formula, symmetry, functional, result
KPb2Cl6, P42/mnm, r2SCAN+rVV10, imaginary part of the interband dielectric function at 0.5 eV 0.68; imaginary part of the interband dielectric function at 0.75 eV 1.4; imaginary part of the interband dielectric function at 1 eV 1.3; imaginary part of the interband dielectric function at 1.25 eV 0.65; imaginary part of the interband dielectric function at 1.5 eV 0.50; imaginary part of the interband dielectric function at 2 eV 1.3
Ca₂Rh₅GaP₂, "P4/mbm, no. 127", r2SCAN, imaginary part of the interband dielectric function at 0.5 eV 37; imaginary part of the interband dielectric function at 0.75 eV 32; imaginary part of the interband dielectric function at 1 eV 31; imaginary part of the interband dielectric function at 1.25 eV 24; imaginary part of the interband dielectric function at 1.5 eV 21; imaginary part of the interband dielectric function at 2 eV 17
Ti₂V₃Ni, "R3̄m, no. 166", r2SCAN, imaginary part of the interband dielectric function at 0.5 eV 94; imaginary part of the interband dielectric function at 0.75 eV 82; imaginary part of the interband dielectric function at 1 eV 51; imaginary part of the interband dielectric function at 1.25 eV 47; imaginary part of the interband dielectric function at 1.5 eV 41; imaginary part of the interband dielectric function at 2 eV 28
SrBiSb2, P4/mmm, r2SCAN+rVV10, imaginary part of the interband dielectric function at 0.5 eV 75; imaginary part of the interband dielectric function at 0.75 eV 58; imaginary part of the interband dielectric function at 1 eV 49; imaginary part of the interband dielectric function at 1.25 eV 39; imaginary part of the interband dielectric function at 1.5 eV 33; imaginary part of the interband dielectric function at 2 eV 14
MnNi₂Rh, "I4̄m2, no. 119", r2SCAN, imaginary part of the interband dielectric function at 0.5 eV 158; imaginary part of the interband dielectric function at 0.75 eV 74; imaginary part of the interband dielectric function at 1 eV 45; imaginary part of the interband dielectric function at 1.25 eV 38; imaginary part of the interband dielectric function at 1.5 eV 32; imaginary part of the interband dielectric function at 2 eV 33
Ca₂MgIn₂, "C2/m, no. 12", r2SCAN, imaginary part of the interband dielectric function at 0.5 eV 56; imaginary part of the interband dielectric function at 0.75 eV 26; imaginary part of the interband dielectric function at 1 eV 21; imaginary part of the interband dielectric function at 1.25 eV 22; imaginary part of the interband dielectric function at 1.5 eV 31; imaginary part of the interband dielectric function at 2 eV 14
La₃BiPO, "P2₁/m, no. 11", r2SCAN+rVV10, imaginary part of the interband dielectric function at 0.5 eV 12; imaginary part of the interband dielectric function at 0.75 eV 7.1; imaginary part of the interband dielectric function at 1 eV 6.3; imaginary part of the interband dielectric function at 1.25 eV 3.7; imaginary part of the interband dielectric function at 1.5 eV 4.4; imaginary part of the interband dielectric function at 2 eV 6.3
Ca₂In₅Sn₅, "P1̄, no. 2", r2SCAN, imaginary part of the interband dielectric function at 0.5 eV 171; imaginary part of the interband dielectric function at 0.75 eV 96; imaginary part of the interband dielectric function at 1 eV 58; imaginary part of the interband dielectric function at 1.25 eV 42; imaginary part of the interband dielectric function at 1.5 eV 35; imaginary part of the interband dielectric function at 2 eV 22
Ca2Ir4GaP3, P-4m2, r2SCAN, imaginary part of the interband dielectric function at 0.5 eV 44; imaginary part of the interband dielectric function at 0.75 eV 47; imaginary part of the interband dielectric function at 1 eV 38; imaginary part of the interband dielectric function at 1.25 eV 34; imaginary part of the interband dielectric function at 1.5 eV 25; imaginary part of the interband dielectric function at 2 eV 16
Zr₂Ta₂Ru, "I4/mmm, no. 139", r2SCAN, imaginary part of the interband dielectric function at 0.5 eV 93; imaginary part of the interband dielectric function at 0.75 eV 53; imaginary part of the interband dielectric function at 1 eV 38; imaginary part of the interband dielectric function at 1.25 eV 27; imaginary part of the interband dielectric function at 1.5 eV 24; imaginary part of the interband dielectric function at 2 eV 23
Sr₃PtAg, "Cmmm, no. 65", r2SCAN, imaginary part of the interband dielectric function at 3 eV 4.9; imaginary part of the interband dielectric function at 5 eV 3.9
La₃Au₂Zn, "P4/mmm, no. 123", r2SCAN, imaginary part of the interband dielectric function at 0.5 eV 70; imaginary part of the interband dielectric function at 0.75 eV 48; imaginary part of the interband dielectric function at 1 eV 30; imaginary part of the interband dielectric function at 1.25 eV 25; imaginary part of the interband dielectric function at 1.5 eV 20; imaginary part of the interband dielectric function at 2 eV 18
PdAg, "C2/m, no. 12", r2SCAN, imaginary part of the interband dielectric function at 0.5 eV 30; imaginary part of the interband dielectric function at 0.75 eV 28; imaginary part of the interband dielectric function at 1 eV 25; imaginary part of the interband dielectric function at 1.25 eV 22; imaginary part of the interband dielectric function at 1.5 eV 24; imaginary part of the interband dielectric function at 2 eV 16
Sc₄TiTa₃N₈, "R3̄m, no. 166", r2SCAN, imaginary part of the interband dielectric function at 3 eV 1.9; imaginary part of the interband dielectric function at 5 eV 4.5
ScMg2Ag3, P4/mmm, r2SCAN, imaginary part of the interband dielectric function at 3 eV 9.7; imaginary part of the interband dielectric function at 5 eV 3.4
SrSn₅, "Immm, no. 71", r2SCAN, imaginary part of the interband dielectric function at 0.5 eV 101; imaginary part of the interband dielectric function at 0.75 eV 64; imaginary part of the interband dielectric function at 1 eV 53; imaginary part of the interband dielectric function at 1.25 eV 40; imaginary part of the interband dielectric function at 1.5 eV 35; imaginary part of the interband dielectric function at 2 eV 20
Cu₄Au₃, "I4/mmm, no. 139", r2SCAN, imaginary part of the interband dielectric function at 0.5 eV 60; imaginary part of the interband dielectric function at 0.75 eV 22; imaginary part of the interband dielectric function at 1 eV 16; imaginary part of the interband dielectric function at 1.25 eV 8.0; imaginary part of the interband dielectric function at 1.5 eV 4.8; imaginary part of the interband dielectric function at 2 eV 7.0
Hf₃ZrAl₈, "R3m, no. 160", r2SCAN, imaginary part of the interband dielectric function at 0.5 eV 69; imaginary part of the interband dielectric function at 0.75 eV 46; imaginary part of the interband dielectric function at 1 eV 32; imaginary part of the interband dielectric function at 1.25 eV 30; imaginary part of the interband dielectric function at 1.5 eV 32; imaginary part of the interband dielectric function at 2 eV 31
YSn, Pnma, r2SCAN, imaginary part of the interband dielectric function at 0.5 eV 17; imaginary part of the interband dielectric function at 0.75 eV 28; imaginary part of the interband dielectric function at 1 eV 24; imaginary part of the interband dielectric function at 1.25 eV 13; imaginary part of the interband dielectric function at 1.5 eV 12; imaginary part of the interband dielectric function at 2 eV 16
La₃Mg₃TlIn₂, "P6̄2m, no. 189", r2SCAN, imaginary part of the interband dielectric function at 0.5 eV 24; imaginary part of the interband dielectric function at 0.75 eV 41; imaginary part of the interband dielectric function at 1 eV 36; imaginary part of the interband dielectric function at 1.25 eV 37; imaginary part of the interband dielectric function at 1.5 eV 34; imaginary part of the interband dielectric function at 2 eV 29
Li₈Hg₂In, "R3̄m, no. 166", r2SCAN, imaginary part of the interband dielectric function at 3 eV 7.8; imaginary part of the interband dielectric function at 5 eV 3.0
Zr₁₀Sn₇, "P3̄1m, no. 162", r2SCAN, imaginary part of the interband dielectric function at 3 eV 13; imaginary part of the interband dielectric function at 5 eV 11
ScPd2Al, P63/mmc, r2SCAN, imaginary part of the interband dielectric function at 3 eV 13; imaginary part of the interband dielectric function at 5 eV 5.6
Ti2NbAl, Cmcm, r2SCAN, imaginary part of the interband dielectric function at 3 eV 20; imaginary part of the interband dielectric function at 5 eV 7.3
Ag3Au2Zn9, C2/m, r2SCAN, imaginary part of the interband dielectric function at 3 eV 11; imaginary part of the interband dielectric function at 5 eV 3.2
Sc₆SbP₃S₂, "C2/m, no. 12", r2SCAN, imaginary part of the interband dielectric function at 0.5 eV 7.9; imaginary part of the interband dielectric function at 0.75 eV 4.5; imaginary part of the interband dielectric function at 1 eV 4.5; imaginary part of the interband dielectric function at 1.25 eV 5.7; imaginary part of the interband dielectric function at 1.5 eV 6.6; imaginary part of the interband dielectric function at 2 eV 7.5
Hf₄SnSiC₂, "P6̄m2, no. 187", r2SCAN, imaginary part of the interband dielectric function at 3 eV 14; imaginary part of the interband dielectric function at 5 eV 9.7
La2Cu3AuSn4, P-4m2, r2SCAN, imaginary part of the interband dielectric function at 0.5 eV 70; imaginary part of the interband dielectric function at 0.75 eV 32; imaginary part of the interband dielectric function at 1 eV 21; imaginary part of the interband dielectric function at 1.25 eV 20; imaginary part of the interband dielectric function at 1.5 eV 18; imaginary part of the interband dielectric function at 2 eV 20
Zr₂AlN MAX phase, -, r2SCAN, imaginary part of the interband dielectric function at 3 eV 14; imaginary part of the interband dielectric function at 5 eV 7.5
InHf₄N₂S, "P6̄m2, no. 187", r2SCAN, imaginary part of the interband dielectric function at 0.5 eV 69; imaginary part of the interband dielectric function at 0.75 eV 44; imaginary part of the interband dielectric function at 1 eV 41; imaginary part of the interband dielectric function at 1.25 eV 28; imaginary part of the interband dielectric function at 1.5 eV 19; imaginary part of the interband dielectric function at 2 eV 20
MgPd₃B, "Cc, no. 9", r2SCAN, imaginary part of the interband dielectric function at 3 eV 12; imaginary part of the interband dielectric function at 5 eV 5.6
YAg2Au4Al, R-3m, r2SCAN, imaginary part of the interband dielectric function at 0.5 eV 52; imaginary part of the interband dielectric function at 0.75 eV 55; imaginary part of the interband dielectric function at 1 eV 41; imaginary part of the interband dielectric function at 1.25 eV 46; imaginary part of the interband dielectric function at 1.5 eV 32; imaginary part of the interband dielectric function at 2 eV 19